Computed values

Crystal & Case & Method & Remark & Result \\
\hline
an adlayer of Cp on Si-terminated MnP-type RhSi(011) (axes b < a < c) & 1.58 nm² cell & r2SCAN+rVV10//rev-vdW-DF2 & not checked against measurements; a forced packing, past saturation & mean formation energy per adsorbate (5.7 per nm², against CH4(g) and H2(g)) 6.69 eV \\
an adlayer of SiF on Ni/Si-terminated NiSi(111) & 1.16 nm² cell & rev-vdW-DF2 & not checked against measurements; lies above a mixture of thinner and denser layers in rev-vdW-DF2 & mean formation energy per adsorbate (5.2 per nm², against HF(g), SiH4(g) and H2(g)) -1.59 eV \\
layer of atomic bromine adsorbed on the silicon-terminated (10-11) face of hexagonal MoSi2 & surface cell area 1.07 nm² & rev-vdW-DF2 & not checked against measurements; the surface itself rearranges; may be far too high, as forms that rebuild the surface were set aside & mean formation energy per adsorbate (11.2 per nm², against Br2(g)) -1.11 eV \\
adlayer of TiCp on Si-terminated C49-TiSi2(021) (axes a < c < b) & surface cell area 1.36 nm² & RPBE//rev-vdW-DF2 & not checked against measurements & mean formation energy per adsorbate (0.7 per nm², against Ti(s), CH4(g) and H2(g)) 4.14 eV; mean formation energy per adsorbate (1.5 per nm², against Ti(s), CH4(g) and H2(g)) 4.19 eV; mean formation energy per adsorbate (2.2 per nm², against Ti(s), CH4(g) and H2(g)) 4.48 eV; mean formation energy per adsorbate (2.9 per nm², against Ti(s), CH4(g) and H2(g)) 4.70 eV \\
C adatom layer on the (111) face of iridium & surface cell area 1.03 nm² & rev-vdW-DF2 & a forced packing, past saturation & mean formation energy per adsorbate (15.5 per nm², against CH4(g) and H2(g)) 3.20 eV \\
C2H5 overlayer on W(110) & surface cell area 1.14 nm² & rev-vdW-DF2 & - & mean formation energy per adsorbate (8.8 per nm², against CH4(g) and H2(g)) 1.30 eV \\
adlayer of acac on Sc/Si-terminated ScSi(010) (axes c < a < b) & 1.6 nm² cell, acac: acetylacetonate & RPBE//rev-vdW-DF2 & not checked against measurements & mean formation energy per adsorbate (0.6 per nm², against CH4(g), H2O(g) and H2(g)) 4.29 eV; mean formation energy per adsorbate (2.5 per nm², against CH4(g), H2O(g) and H2(g)) 4.07 eV; mean formation energy per adsorbate (3.1 per nm², against CH4(g), H2O(g) and H2(g)) 4.23 eV \\
layer of surface-bound SiCl on (021)-oriented ZrSi2 with silicon termination (unit cell with c < a < b) & surface cell area 0.92 nm² & r2SCAN+rVV10//rev-vdW-DF2 & not checked against measurements; lies above a mixture of thinner and denser layers in rev-vdW-DF2 & mean formation energy per adsorbate (4.4 per nm², against SiH4(g), HCl(g) and H2(g)) -1.31 eV \\
SiF-covered Si-terminated Mo3Si(110) & surface cell area 1.35 nm² & RPBE//rev-vdW-DF2 & not checked against measurements; at best metastable in rev-vdW-DF2 & mean formation energy per adsorbate (12.6 per nm², against HF(g), SiH4(g) and H2(g)) -0.73 eV; mean formation energy per adsorbate (13.3 per nm², against HF(g), SiH4(g) and H2(g)) -0.65 eV \\
an adlayer of atomic F on Mo/N-terminated β-Mo2N(001) & 1.08 nm² cell & r2SCAN+rVV10//rev-vdW-DF2 & not checked against measurements; the surface itself rearranges; may be far too high, as forms that rebuild the surface were set aside & mean formation energy per adsorbate (22.2 per nm², against F2(g)) -2.76 eV \\
bromine adatom layer on the HfN(100) surface exposing both hafnium and nitrogen & surface cell area 1.03 nm² & RPBE//rev-vdW-DF2 & not checked against measurements; a forced packing, past saturation; the program warned about an electronic state & mean formation energy per adsorbate (9.7 per nm², against Br2(g)) -1.61 eV \\
C5H5 adsorbate layer on the molybdenum (111) surface & surface cell area 1.55 nm² & rev-vdW-DF2 & not checked against measurements; at best metastable in rev-vdW-DF2; a forced packing, past saturation & mean formation energy per adsorbate (5.8 per nm², against CH4(g) and H2(g)) 5.31 eV \\